Simulation summary

formula; symmetry; method; elastic constant C33 [GPa]; elastic constant C44 [GPa]; Drude plasma energy (mean over directions) [eV]; Drude plasma energy (in the basal plane) [eV]; Drude plasma energy (along c) [eV]; resistivity times mean free path, ρλ (mean over directions) [10⁻¹⁶ Ω m²]
YAu3P; I4mm; DFT-PBEsol; 142.6; 21.76; 4.261; 3.962; 4.802; 18.81